Calculated properties

formula & space group & theory & remark & result \\
\hline
ordered Hf0.5Zr0.5SnO4 & Pm & r²SCAN & doubtful & hole effective mass (harmonic mean over directions) 4.870 m₀ \\
Au2Cu & Cmmm & LAK & - & electronic DOS in a window of about ±0.4 eV centered on the Fermi energy 0.265 states/eV per atom \\
FeAg12In3 & P4/mmm & HSE & doubtful: it includes the strain energy of another functional's geometry & formation enthalpy 0.01 eV/atom \\
CsSnBiBr6 & P-31c & LDA & - & me* 0.63 m₀ \\